(2×1)-reconstructed Si(100) carrying one H on every dimer atom, etch step (*O)2(*SiH)SiF + HF(g) + H2O(g) → (*O)2SiF2 + *SiH2 + H2O(g) (HF breaking the Si-Si dimer bond, with H2O as the proton's relay; O inserted in two of its back bonds), 1.18 nm² cell by ωB97M-V//r2SCAN+rVV10 (remark: r2SCAN+rVV10 missed its lab check on barriers) -> Ea from the adsorbed state 1.37 eV, transition state energy with respect to the separated reactants 0.57 eV, barrier for the reverse step, starting from the adsorbed products 2.84 eV
dried a-SiO2 with strained, exposed Si sites and 1.4 free OH/nm², reaction SiCl4 → SiCl3* + Cl* (opening one of the surface's Si-O bonds), 1.45 nm² cell by optB88-vdW//r2SCAN+rVV10 (remark: r2SCAN+rVV10 missed its lab check on barriers; one patch of a glass that a learned potential made; the slab has a lower form) -> activation barrier relative to the adsorbed state 0.77 eV, ETS relative to the separated reactants 0.03 eV